Computed values

| Crystal | Case | Functional | Remark | Nuclear quadrupole interaction constant C_Q(¹¹⁵In) [MHz] | Quadrupolar asymmetry |
|---|---|---|---|---|---|
| amorphous InGaZnO₄ with a low mass density of 5.53 g cm⁻³ | In atom (bonded to 5 O; to 6 O without the defect; 2.70 Å from the defect) at an O vacancy (charge 0; the missing O was bonded to 2 In and 1 Ga; nearest metals Ga at 1.8 Å, In at 1.8 Å, In at 2.7 Å, Ga at 2.9 Å and Zn at 3.3 Å) | r²SCAN | such values missed their lab check, which had only other elements; a learned potential made the glass | 237 | 0.49 |